When the reaction O-Ge(OEt)3* + H2O → O-Ge(OH)(OEt)2* + EtOH (co-reactant's ligand exchange; following O-H* + Ge(OEt)4 → O-Ge(OEt)3* + EtOH; the grafted Ge is bonded to one O of the surface) on α-cristobalite SiO2(101) with 4.9 single silanols per nm² (1.63 nm² cell) is calculated with r2SCAN+rVV10, the equilibrium length of the product's newly created Ge-O bond is 1.76 Å and the equilibrium length of the product's newly created H-O bond is 0.98 Å.